- BiSb3Te3Se3, sheet: PBEsol+D3(BJ) (remark: doubtful: it includes the strain energy of another functional's geometry) E_mix (reference: BiSb3Te6 and BiSb3Se6 sheets of the same type) -1.689 meV per atom
- BiSb3Te4Se2, 2D sheet: HSE (remark: doubtful: it includes the strain energy of another functional's geometry) E_mix (reference: BiSb3Te6 and BiSb3Se6 sheets of the same type) 9.990 meV per atom